Ag2NiInF8 [P2/m]; r2SCAN+U; average frequency weighted by the Ag partial VDOS: 115 cm^-1; average frequency weighted by the Ni partial VDOS: 227 cm^-1; average frequency weighted by the In partial VDOS: 172 cm^-1; average frequency weighted by the F partial VDOS: 260 cm^-1
Bi1 F1 S1 [Pnma]; r2SCAN+rVV10; root-mean-square displacement of Bi along one axis at 298 K: 0.112 Å; root-mean-square displacement of S along one axis at 298 K: 0.093 Å; root-mean-square displacement of F along one axis at 298 K: 0.116 Å